Calculated properties

r2SCAN gives MnS<sub>4</sub>Zn<sub>3</sub> [P3m1] a first-neighbor distance r(Zn–S) of 2.34 Å and a first-neighbor distance r(Mn–S) of 2.38 Å.